{"compound": "PtZn₅", "space_group": "#12", "method": "r²SCAN", "reflectivity at 450 nm [%]": 64, "reflectivity at 550 nm [%]": 70, "reflectivity at 633 nm [%]": 69, "reflectivity at 650 nm [%]": 70}
{"compound": "La₂CoP", "space_group": "#38", "method": "r²SCAN", "reflectivity at 450 nm [%]": 40, "reflectivity at 550 nm [%]": 46, "reflectivity at 633 nm [%]": 47, "reflectivity at 650 nm [%]": 48}
{"compound": "Ca₄PdAg₂", "space_group": "#166", "method": "r²SCAN", "reflectivity at 450 nm [%]": 50, "reflectivity at 550 nm [%]": 66, "reflectivity at 633 nm [%]": 68, "reflectivity at 650 nm [%]": 69}
{"compound": "LaTi₂Pt₂", "space_group": "#139", "method": "r²SCAN", "reflectivity at 450 nm [%]": 47, "reflectivity at 550 nm [%]": 53, "reflectivity at 633 nm [%]": 58, "reflectivity at 650 nm [%]": 58}
{"compound": "Sr₂SiN₂", "space_group": "#64", "method": "r²SCAN", "reflectivity at 450 nm [%]": 20, "reflectivity at 550 nm [%]": 19, "reflectivity at 633 nm [%]": 17, "reflectivity at 650 nm [%]": 17}
{"compound": "Cu₄ScSe₄", "space_group": "#121", "method": "r²SCAN", "reflectivity at 450 nm [%]": 33, "reflectivity at 550 nm [%]": 24, "reflectivity at 633 nm [%]": 21, "reflectivity at 650 nm [%]": 20}
{"compound": "Sr₂CuAu₃Sb₄", "space_group": "#115", "method": "r2SCAN+rVV10", "reflectivity at 450 nm [%]": 49, "reflectivity at 550 nm [%]": 47, "reflectivity at 633 nm [%]": 45, "reflectivity at 650 nm [%]": 44}
{"compound": "Ti₁₀Ga₃As₃", "space_group": "#189", "method": "r²SCAN", "reflectivity at 450 nm [%]": 44, "reflectivity at 550 nm [%]": 56, "reflectivity at 633 nm [%]": 54, "reflectivity at 650 nm [%]": 54}
{"compound": "Y3Ni2Al7", "space_group": "R-3m", "method": "r²SCAN", "reflectivity at 450 nm [%]": 54, "reflectivity at 550 nm [%]": 53, "reflectivity at 633 nm [%]": 52, "reflectivity at 650 nm [%]": 51}
{"compound": "Li₄Y₃ThS₈", "space_group": "#166", "method": "r²SCAN", "reflectivity at 450 nm [%]": 18, "reflectivity at 550 nm [%]": 15, "reflectivity at 633 nm [%]": 11, "reflectivity at 650 nm [%]": 11}
{"compound": "Pt₂MnAl", "space_group": "#123", "method": "r²SCAN", "reflectivity at 450 nm [%]": 45, "reflectivity at 550 nm [%]": 44, "reflectivity at 633 nm [%]": 55, "reflectivity at 650 nm [%]": 56}
{"compound": "Mg₆Rh₅Cu", "space_group": "#71", "method": "r²SCAN", "reflectivity at 450 nm [%]": 56, "reflectivity at 550 nm [%]": 62, "reflectivity at 633 nm [%]": 63, "reflectivity at 650 nm [%]": 63}